Computed values

Calculations on VTi2Si2 in P4/mbm, #127 (+1% uniaxial strain parallel to [110]) with MACE-MPA-0 (machine-learned potential) yield a volume of 14.7 Å³ per atom.